Simulation summary

Calculations on the (10-10) facet of GaZr<sub>2</sub> (space group No. 194) (16.7 Å slab) with r2SCAN meta-GGA yield a surface energy per unit area of 2.03 J m⁻².

With r2SCAN meta-GGA, we obtain for a neutral Cu vacancy in Pd5CuSn2 (space group Pbam) (32-atom cell) a density of states within about 0.4 eV of the Fermi energy of 0.329 states/eV per atom.

Calculations on a neutral missing lead atom in PbInRh<sub>3</sub>S<sub>2</sub> (space group No. 166) (28-atom supercell) with MS2 yield a density of states within about 0.4 eV of the Fermi energy of 0.426 states/eV per atom.

With r2SCAN meta-GGA, we obtain for the (010) surface of Zr2IrZn (space group P21/m) (4.3 Å film) an average nearest-neighbour interatomic distance of 2.602 Å, a z<sub>max</sub> − z<sub>min</sub> of the slab's atomic positions of 2.636 Å and a minimum atomic pair distance r<sub>min</sub> of 2.539 Å.

With HSE06+D3(BJ), we obtain for bromine substituting for sulfur (site 3 of 3) in MoWS<sub>3</sub>Se (space group No. 26) (sublattice concentration 1/12) (remark: doubtful: it includes the strain energy of another functional's geometry) an energy of substitution of 1.90 eV.

With r2SCAN meta-GGA, we obtain for the (010) facet of BiGaSr (space group No. 62) (9.7 Å slab) a valence band maximum below the vacuum level of 3.70 eV.

Calculations on ordered MgAs<sub>0.5</sub>P<sub>3.5</sub> (space group No. 1) with r2SCANh (remark: doubtful: it includes the strain energy of another functional's geometry) yield a mixing enthalpy with respect to P21/c MgP<sub>4</sub> and P21/c MgAs<sub>4</sub> of 11.27 meV atom⁻¹.

Calculations on the (10-10) facet of HfMnF<sub>6</sub> (space group No. 148) (6.7 Å slab) with HISS yield a valence band maximum below the vacuum level of 9.41 eV.

With r2SCAN+SOC, we obtain for GaMoTa<sub>2</sub> (space group No. 123) a formation energy per atom of -0.21 eV per atom.

With r2SCAN meta-GGA, we obtain for the (110) facet of SnFeMn<sub>2</sub> (space group No. 216) (8.4 Å slab) a work function φ of 4.35 eV.

With BEEF-vdW, we obtain for the (001) facet of AgS<sub>2</sub> (space group No. 205) (6.1 Å slab) a work function φ of 5.50 eV.

Calculations on phosphorus substituting for nitrogen (next to 6 Mo) in Mo<sub>6</sub>Ti<sub>2</sub>CN<sub>3</sub> (space group No. 5) (sublattice concentration 1/9) with HSE06 hybrid DFT (remark: doubtful: it includes the strain energy of another functional's geometry) yield an energy of substitution of 2.62 eV.

Calculations on a neutral Ti vacancy (8-fold site) in Ti2Ge (space group P4/nmm) (24-atom cell) with DFT (PBEsol) yield a density of states within about 0.4 eV of the Fermi energy of 0.921 states/eV per atom.

With HSE06 hybrid DFT, we obtain for a neutral missing hafnium atom (next to 2 Hf, 2 In and 10 Zn) in InZn<sub>3</sub>Hf<sub>2</sub> (space group No. 69) (36-atom supercell) a density of states within about 0.4 eV of the Fermi energy of 0.391 states/eV per atom.

With AM05, we obtain for Cd substituting for Pd in La4PdAg3 (space group P4/mmm) (1 in 4) a density of states within about 0.4 eV of the Fermi energy of 1.017 states/eV per atom.

With r2SCAN meta-GGA, we obtain for Al<sub>3</sub>Cu (space group No. 166) an a-axis length of 2.796 Å and a c-axis lattice parameter of 51.95 Å.